DFT results

## trigonal SnB2O3F2 (P31m, no. 157)
RPA@r²SCAN results
E_form: -2.51 eV/atom